## ZrSn3SSe7 (space group P1), neutral Se-on-Sn antisite (site 1 of 3), 24-atom cell, from the pure elements
r2SCAN+rVV10+SOC results
remark: doubtful: it includes the strain energy of another functional's geometry
energy of formation: 2.0 eV

## NaZr2AsTe2 (space group R-3m), (11-20)-oriented surface, slab thickness = 5.9 Å
PBEsol results
surface formation energy: 0.9 J/m^2